First-principles data

Compound & Space group & Method & Remark & net magnetic moment μ [Bohr magnetons per atom] & measured \\
\hline
Sr$_2$PdH$_2$O$_2$ & I4/mmm, #139 & r²SCAN & - & 0.0 & - \\
BaMgO$_2$ & P3$_1$21, #152 & HSE & - & 0.0 & - \\
MgPtH6 & R-3 & r²SCAN & - & 0.0 & - \\
Ba$_4$Hg$_5$O$_8$I$_2$ & P$\bar{1}$, #2 & r²SCAN & - & 0.0 & - \\
BaSc2F8 & Fm-3m & LDA & - & 0.0 & - \\
Mg$_2$BeN$_2$ & Ibam, #72 & HSEsol & - & 0.0 & - \\
LaAuSi & Pmmm, #47 & r²SCAN & - & 0.0 & - \\
HfZrTi4 & P6mm & r²SCAN & the magnetic order is undecided & 0.1 & - \\
ScAl$_2$ & P6/mmm, #191 & r²SCAN & - & 0.0 & - \\
Mg$_2$SF$_2$ & P$\bar{3}$m1, #164 & GGA-PBE & - & 0.0 & - \\
Th$_3$Ge$_2$ & P4/mbm, #127 & GGA-PBE & - & 0.0 & - \\
LaPt$_3$Ga$_2$ & P6/mmm, #191 & r²SCAN & - & 0.0 & - \\
YFeC & P4/mmm, #123 & r²SCAN & - & 0.0 & - \\
Ba$_3$SbBO$_3$ & P6$_3$/mmc, #194 & GGA-PBE & - & 0.0 & - \\
LaNiC$_2$ & Amm2, #38 & GGA-PBE & - & 0.0 & - \\
Ca3Bi2I6 & R-3m & r2SCAN+rVV10 & - & 0.0 & - \\
Sr2CoIrO6 & C2/m & r2SCAN+U & - & 0.0 & - \\
CsYb2I5 & I4/mcm & r2SCAN+rVV10 & - & 0.0 & - \\
perovskite CaSnO$_3$ & - & r2SCANh & - & 0.0 & - \\
laurionite-type Pb(OH)Br & - & r2SCAN+rVV10 & - & 0.0 & - \\
VFe & P4/nmm, #129 & r²SCAN & - & 0.0 & VFe (CuZn type, Pm-3m): saturation moment per atom 0.49 μB (0 K, ordered state) \\
BaMg$_4$GeAs$_2$ & P6$_3$/mmc, #194 & r2SCAN+rVV10 & - & 0.0 & - \\
Cs$_2$ZnFeO$_4$ & I$\bar{4}$, #82 & r2SCAN+rVV10 & - & 0.0 & - \\
ScOsZn & Cmcm & r²SCAN & - & 0.0 & - \\